DFT results

## rock-salt ZnSe, ε_biax = +2% in the (001) plane
DFT-PBEsol results
electronic DOS in a window of about ±0.2 eV centered on the Fermi energy: 0.355 states/eV per atom
average electron speed at the Fermi level: 4.758 10⁵ m/s
energy relative to the unstrained structure: 6.360 meV atom⁻¹
average in-plane stress (tensile positive): 2.671 GPa

## GaInAg (Ima2, No. 46), with the lattice vectors of AgInSn
DFT-PBEsol results
electronic DOS in a window of about ±0.2 eV centered on the Fermi energy: 0.430 states/eV per atom
orientationally averaged unscreened plasma frequency: 6.972 eV
directionally averaged resistivity–mean free path product: 10.57 10⁻¹⁶ Ω m²

## Nb3IrNi2 (P4/mmm), on the lattice of Nb3IrPt2
DFT-HSE06 results
electronic DOS in a window of about ±0.2 eV centered on the Fermi energy: 0.688 states/eV per atom

## VTi₂Si₂Ge (Cmmm, No. 65)
vdW-DF-cx results
electronic DOS in a window of about ±0.2 eV centered on the Fermi energy: 0.619 states/eV per atom

## Cu₃O (P-31m, No. 162), external pressure of 6 GPa
DFT-r2SCAN results
electronic DOS in a window of about ±0.2 eV centered on the Fermi energy: 0.203 states/eV per atom

## TiRhPt (Imm2)
DFT-PBEsol results
electronic DOS in a window of about ±0.2 eV centered on the Fermi energy: 1.092 states/eV per atom
average electron speed at the Fermi level: 2.610 10⁵ m/s
orientationally averaged unscreened plasma frequency: 4.599 eV
directionally averaged resistivity–mean free path product: 9.334 10⁻¹⁶ Ω m²

## Al₃NiRu₂ (P-3m1, No. 164), ε_biax = +1.5% in the (0001) plane
DFT-HSE06 results
electronic DOS in a window of about ±0.2 eV centered on the Fermi energy: 0.185 states/eV per atom
energy relative to the unstrained structure: 7.650 meV atom⁻¹
average in-plane stress (tensile positive): 6.352 GPa

## NbTa₂AsP₂ (Amm2, No. 38)
DFT-HSE06 results
electronic DOS in a window of about ±0.2 eV centered on the Fermi energy: 0.128 states/eV per atom

## BaAs₂ (P2₁/m, No. 11)
TASK results
electronic DOS in a window of about ±0.2 eV centered on the Fermi energy: 0.149 states/eV per atom

## Zn₃AuIr₂ (Cmmm, No. 65)
HISS results
electronic DOS in a window of about ±0.2 eV centered on the Fermi energy: 0.145 states/eV per atom

## AlZr2Ti (P4/mmm)
DFT-PBEsol results
electronic DOS in a window of about ±0.2 eV centered on the Fermi energy: 1.050 states/eV per atom
average electron speed at the Fermi level: 3.357 10⁵ m/s
orientationally averaged unscreened plasma frequency: 4.819 eV
Drude ħω_p (ab-plane component): 4.981 eV
c-axis Drude plasma frequency: 4.478 eV
directionally averaged resistivity–mean free path product: 8.863 10⁻¹⁶ Ω m²

## Y2Zr2GeSi (P4mm)
DFT-HSE06 results
electronic DOS in a window of about ±0.2 eV centered on the Fermi energy: 0.526 states/eV per atom

## YCoAl5 (P4/mmm), +3% uniaxial strain along [100]
DFT-HSE06 results
electronic DOS in a window of about ±0.2 eV centered on the Fermi energy: 0.231 states/eV per atom
energy relative to the unstrained structure: 9.582 meV atom⁻¹
uniaxial stress (tension positive): 5.857 GPa

## Ga₂Mo₂LaC (P4/mmm, No. 123)
LDA (VWN) results
electronic DOS in a window of about ±0.2 eV centered on the Fermi energy: 0.478 states/eV per atom

## Pt₃Ir₅ (P4/mmm, No. 123), external pressure of 2.5 GPa
DFT-PBEsol results
electronic DOS in a window of about ±0.2 eV centered on the Fermi energy: 1.238 states/eV per atom

## HgPb₄S₃Se₂ (I4mm, No. 107)
DFT (LDA) results
electronic DOS in a window of about ±0.2 eV centered on the Fermi energy: 0.206 states/eV per atom

## Mo6B3C (Amm2), -0.5% biaxial strain in the (001) plane
r2SCAN+D3(BJ)-ATM+SOC results
electronic DOS in a window of about ±0.2 eV centered on the Fermi energy: 0.468 states/eV per atom
energy relative to the unstrained structure: 0.709 meV atom⁻¹
average in-plane stress (tensile positive): -2.082 GPa

## La₂Sc (C2/c, No. 15)
DFT-PBEsol results
electronic DOS in a window of about ±0.2 eV centered on the Fermi energy: 1.823 states/eV per atom
orientationally averaged unscreened plasma frequency: 3.322 eV
directionally averaged resistivity–mean free path product: 12.25 10⁻¹⁶ Ω m²

## In₃AuBa (I4mm, No. 107), ε_biax = +1% in the (110) plane
optPBE-vdW results
electronic DOS in a window of about ±0.2 eV centered on the Fermi energy: 0.434 states/eV per atom
energy relative to the unstrained structure: 1.182 meV atom⁻¹
average in-plane stress (tensile positive): 0.701 GPa

## WAs₂ (C2/m, No. 12), (001) in-plane biaxial strain of +1%, no out-of-plane cell relaxation
DFT-PBEsol results
electronic DOS in a window of about ±0.2 eV centered on the Fermi energy: 0.405 states/eV per atom
energy relative to the unstrained structure: 3.865 meV atom⁻¹
average in-plane stress (tensile positive): 3.531 GPa

## Ni₃Ba (R-3m, No. 166), [0001] axis strained by +2%, remaining dimensions unchanged
WC results
electronic DOS in a window of about ±0.2 eV centered on the Fermi energy: 0.996 states/eV per atom
average electron speed at the Fermi level: 2.633 10⁵ m/s

## Cu₃NiSc₄ (P4/mmm, No. 123)
r2SCAN+rVV10 results
electronic DOS in a window of about ±0.2 eV centered on the Fermi energy: 0.684 states/eV per atom

## BiHfAl (P4/nmm, No. 129), with the lattice vectors of MgHfBi
DFT-PBEsol results
electronic DOS in a window of about ±0.2 eV centered on the Fermi energy: 0.406 states/eV per atom

## BiAl₂SbTe₄ (P2/m, No. 10), external pressure of 1 GPa
DFT-PBEsol results
electronic DOS in a window of about ±0.2 eV centered on the Fermi energy: 0.449 states/eV per atom